Simulation summary

| Compound | Method | Thermal ionisation energy of the first trapped electron [eV] | Relaxation energy E_rel of the first electron [eV] | Optical detrapping energy of the first captured electron [eV] | Correlation energy (U) [eV] | Binding energy [eV] |
|---|---|---|---|---|---|---|
| three-coordinate oxygen vacancy neighboring zirconium and scandium in the polar HfO₂ polymorph at a relative chemical potential Δμ(O) of −2 eV | VASP (PBEsol, Makov-Payne) | 1.62 | 0.931 | 2.55 | 0.497 | 0.759 |